Computed values

W replacing Ga, plus added H, near the interface of an amorphous SiO<sub>2</sub> layer on amorphous InGaZnO<sub>4</sub>, 2.7 Å from interface 1 on the amorphous InGaZnO<sub>4</sub> side; TASK (remark: one site in one model; shallow levels aren't counted; the passivant doesn't stay bonded at the defect; includes a wider rearrangement of the stack; its depth differs with its charge); stable charge with the Fermi level at the VBM of amorphous InGaZnO4: 4 e; stable charge with the Fermi level at the CBM of amorphous InGaZnO4: 1 e
an O vacancy near the interface of amorphous Al2O3 on amorphous InGaZnO4, 2.5 Å into the amorphous InGaZnO4 from interface 2; HSE06 (remark: one site in one model; shallow levels aren't counted; a nearby site is lower; a lower state of another sort isn't counted; a lower structure may be missing); stable charge with the Fermi level at the VBM of amorphous InGaZnO4: 2 e; stable charge with the Fermi level at the CBM of amorphous InGaZnO4: 0.00 e